DFT results

We ran HISS+SOC on In7N3Sb4 [R3] (at 6 GPa) (remark: doubtful) and found that its theoretical bandgap is 0.55 eV.
We ran GGA-PBEsol on MoCrN [#129] (in the NbCrN lattice) (remark: without LO-TO splitting) and found that its highest phonon wavenumber at q = 0 (without LO–TO splitting) is 549 cm⁻¹.